Calculated properties

HSE06 hybrid DFT run on Au1 Pd2 V1 (P4/mmm, no. 123), +0.75% strain applied along the [100] axis finished: calculated band gap = 0.00 eV
HSE06 hybrid DFT run on Hf2Pd3Ag (P4mm) finished: calculated band gap = 0.00 eV
HSE06 hybrid DFT run on Ge1 In2 Te1 (I-42d, no. 122) finished: calculated band gap = 0.42 eV
HISS run on Ga2NAs (R3m), at 3 GPa finished: calculated band gap = 0.00 eV